Simulation summary

According to PBE0-D3(BJ)//ωB97X-D3(BJ), the gas-phase dissociative electron attachment e⁻ + BClI → BCl⁻ + I (remark: not checked against measurements) has a thermodynamic threshold energy at 0 K of 2.11 eV.
At the PBE0-D3(BJ)//ωB97X-D3(BJ) level, the gas-phase dissociative ionization e⁻ + BMe2(PH3) → BMe2⁺ + PH3 + 2 e⁻ (remark: not checked against measurements) shows a thermodynamic threshold energy at 0 K of 7.14 eV.
At the B2GP-PLYP-D3(BJ)//ωB97X-D3(BJ) level, the gas-phase electron–AuCl(NH$_3$) collision process yielding the Au(NH$_3$)⁺ fragment ion, a neutral Cl atom and 2 free electrons (remark: not checked against measurements) shows a thermodynamic threshold energy at 0 K of 11.14 eV.
At the CCSD(T)//ωB97X-D3(BJ) level, dissociative electron attachment to gas-phase AgCl(N$_2$) yielding Cl⁻ and Ag(N$_2$) (remark: not checked against measurements; a ligand is only loosely held, with no true bond) shows a thermodynamic threshold energy at 0 K of 0.15 eV.
At the r2SCAN-D4//ωB97X-D3(BJ) level, dissociative electron attachment to gas-phase BHF yielding F⁻ and BH (remark: not checked against measurements) shows a thermodynamic threshold energy at 0 K of 3.52 eV.
At the PBE0-D3(BJ)//ωB97X-D3(BJ) level, the reaction SiH(OSiH$_3$)(g) + e⁻ → SiH(g) + SiH$_3$O⁻(g) (remark: not checked against measurements) shows a thermodynamic threshold energy at 0 K of 2.02 eV.
According to PBE0-D3(BJ)//ωB97X-D3(BJ), the reaction SiFI(g) + e⁻ → SiF⁻(g) + I(g) (remark: not checked against measurements) has a thermodynamic threshold energy at 0 K of 2.17 eV.
According to r2SCAN-D4//ωB97X-D3(BJ), the gas-phase reaction e + NH$_3$ → NH$_2$ + H⁺ + 2e has a thermodynamic threshold energy at 0 K of 17.96 eV.
At the PBE0-D3(BJ)//ωB97X-D3(BJ) level, the neutral F loss channel in DEA to gaseous CF$_3$CF$_2$CH$_3$ leaving CH$_3$CF$_2$CF$_2$⁻ as a loosely bound complex (parent molecule: 1,1,1,2,2-pentafluoropropane) (remark: not checked against measurements) shows a thermodynamic threshold energy at 0 K of 3.80 eV.
According to CCSD(T)//ωB97X-D3(BJ), dissociative electron attachment to gas-phase SiCl$_2$BrI yielding Br⁻ and SiCl$_2$I (remark: not checked against measurements) has a thermodynamic threshold energy at 0 K of 0.52 eV.
At the ωB97M-V//ωB97X-D3(BJ) level, the gas-phase dissociative ionization e⁻ + Ir(MeCp)(C2H4) → Ir(MeCp)⁺ + C2H4 + 2 e⁻ (remark: not checked against measurements) shows a thermodynamic threshold energy at 0 K of 9.15 eV.
At the CCSD(T)//ωB97X-D3(BJ) level, the H⁻/BH$_3$(thf) DEA channel (gas phase, BH$_2$(thf) as the neutral fragment) (thf: tetrahydrofuran) (remark: not checked against measurements) shows a thermodynamic threshold energy at 0 K of 3.61 eV.
At the r2SCAN-D4//ωB97X-D3(BJ) level, dissociative ionization of gaseous ScCl$_3$(NH$_3$) by electron impact to give ScCl$_3$ + NH$_3$⁺ + 2 e⁻ (remark: not checked against measurements) shows a thermodynamic threshold energy at 0 K of 11.49 eV.
At the B2GP-PLYP-D3(BJ)//ωB97X-D3(BJ) level, the gas-phase dissociative ionization e⁻ + SnPhCl3 → SnPhCl2 + Cl⁺ + 2 e⁻ (remark: not checked against measurements) shows a thermodynamic threshold energy at 0 K of 16.59 eV.
According to PBE0-D3(BJ)//ωB97X-D3(BJ), the gas-phase dissociative ionization e⁻ + PCl2(NCO) → PCl(NCO)⁺ + Cl + 2 e⁻ (remark: not checked against measurements) has a thermodynamic threshold energy at 0 K of 11.55 eV.
At the r2SCAN-D4//ωB97X-D3(BJ) level, the gas-phase dissociative electron attachment e⁻ + GaMe(nBu) → Ga(nBu) + CH3⁻ (remark: not checked against measurements) shows a thermodynamic threshold energy at 0 K of 1.63 eV.
At the r2SCAN-D4//ωB97X-D3(BJ) level, the gas-phase dissociative ionization e⁻ + Rh(NMe2) → Rh + NMe2⁺ + 2 e⁻ (remark: not checked against measurements; a ground state's spin is unsure; an atom's spin-orbit lowering may be too small; the ion is taken intact, though it has a lower isomer) shows a thermodynamic threshold energy at 0 K of 10.86 eV.
According to r2SCAN-D4//ωB97X-D3(BJ), the gas-phase dissociative electron attachment e⁻ + Ru(CO)2(CNMe) → Ru(CO)2⁻ + CNMe (CNMe: methyl isocyanide) (remark: not checked against measurements) has a thermodynamic threshold energy at 0 K of 0.51 eV.
According to ωB97M-V//ωB97X-D3(BJ), the gas-phase dissociative ionization e⁻ + SnCl3(OPh) → SnCl2(OPh)⁺ (rearranged) + Cl + 2 e⁻ (remark: not checked against measurements) has a thermodynamic threshold energy at 0 K of 10.82 eV.
At the PBE0-D3(BJ)//ωB97X-D3(BJ) level, dissociative ionization of gaseous Co(CO)$_2$(NO)(NH$_3$) by electron impact to give Co(CO)$_2$(NH$_3$) + NO⁺ + 2 e⁻ (remark: not checked against measurements) shows a thermodynamic threshold energy at 0 K of 11.55 eV.
At the r2SCAN-D4//ωB97X-D3(BJ) level, the gas-phase dissociative electron attachment e⁻ + Ru(Me-amd)2 → Ru(Me-amd)⁻ + Me-amd (Me-amd: N,N'-dimethylacetamidinato) (remark: not checked against measurements) shows a thermodynamic threshold energy at 0 K of 3.78 eV.
According to ωB97M-V//ωB97X-D3(BJ), the gas-phase ion-pair formation e⁻ + BH2(NMe3) → BH2⁻ + NMe3⁺ + e⁻ (remark: not checked against measurements; a ground state's spin is unsure) has a thermodynamic threshold energy at 0 K of 9.11 eV.
According to ωB97M-V//ωB97X-D3(BJ), the S⁺ + N + 2e⁻ channel in the electron ionization of gas-phase NS (remark: not checked against measurements) has a thermodynamic threshold energy at 0 K of 15.27 eV.
At the ωB97M-V//ωB97X-D3(BJ) level, dissociative electron attachment to gas-phase GeH(CF$_3$) yielding H⁻ and Ge(CF$_3$) (remark: not checked against measurements) shows a thermodynamic threshold energy at 0 K of 2.15 eV.
At the B2GP-PLYP-D3(BJ)//ωB97X-D3(BJ) level, the gas-phase dissociative electron attachment e⁻ + HfBr(NMe2)3 → HfBr(NMe2)2⁻ + NMe2 (remark: not checked against measurements) shows a thermodynamic threshold energy at 0 K of 3.82 eV.
According to ωB97M-V//ωB97X-D3(BJ), the gas-phase EI fragmentation pathway MoBr$_2$(CO)$_2$ + e⁻ → [MoBr$_2$(CO)]⁺ + CO + 2e⁻ (remark: not checked against measurements) has a thermodynamic threshold energy at 0 K of 9.67 eV.
According to ωB97M-V//ωB97X-D3(BJ), the gas-phase dissociative ionization e⁻ + Ir(iPr-amd)(CO) → Ir(iPr-amd) + CO⁺ + 2 e⁻ (iPr-amd: N,N'-diisopropylacetamidinato) (remark: not checked against measurements) has a thermodynamic threshold energy at 0 K of 17.21 eV.
According to PBE0-D3(BJ)//ωB97X-D3(BJ), the gas-phase dissociative ionization e⁻ + NbO(NH2)3 → Nb(NH2)3⁺ + O + 2 e⁻ (remark: not checked against measurements; a structure keeps a stray imaginary mode) has a thermodynamic threshold energy at 0 K of 13.45 eV.
At the ωB97M-V//ωB97X-D3(BJ) level, the gas-phase ion-pair formation e⁻ + AlMe2Br → AlMe2⁺ + Br⁻ + e⁻ (remark: not checked against measurements) shows a thermodynamic threshold energy at 0 K of 7.36 eV.
According to ωB97M-V//ωB97X-D3(BJ), the gas-phase ion-pair formation e⁻ + SnCpCl3 → SnCpCl2⁺ + Cl⁻ + e⁻ (remark: not checked against measurements) has a thermodynamic threshold energy at 0 K of 7.44 eV.
According to CCSD(T)//ωB97X-D3(BJ), the electron-induced heterolytic dissociation CHF$_2$CF$_2$CH$_2$F → CHF$_2$CF$_2$⁻ + CH$_2$F⁺ in the gas phase (parent molecule: 1,1,2,2,3-pentafluoropropane) (remark: not checked against measurements) has a thermodynamic threshold energy at 0 K of 11.44 eV.
At the r2SCAN-D4//ωB97X-D3(BJ) level, the gas-phase dissociative electron attachment e⁻ + Ge(allyl)Cl3 → Ge(allyl)Cl2 + Cl⁻ (remark: not checked against measurements) shows a thermodynamic threshold energy at 0 K of 0.27 eV.